DFT results

- Cd3SnSe4 (I-42m), (100) surface, 15.6 Å film: r²SCAN electron affinity (EA) 5.02 eV